Cu2ZnSiS2Te2 (space group C2, #5) / PET-MAD-S 1.6 (machine-learned potential) (remark: without LO-TO splitting) / highest zone-center phonon frequency 442 cm-1
magnesium copper germanide Mg2Cu3Ge (space group R-3m, #166) / PET-OMat-S (machine-learned potential) (remark: without LO-TO splitting) / highest zone-center phonon frequency 297 cm-1
Pt-Au-Al compound PtAu2Al (space group I-4m2, #119) / HSE06 hybrid DFT (remark: without LO-TO splitting) / highest zone-center phonon frequency 176 cm-1
titanium oxide Ti6O (space group P-31m, #162), under uniaxial strain of +2% in the [11-20] direction / HSE06 hybrid DFT (remark: without LO-TO splitting) / highest zone-center phonon frequency 508 cm-1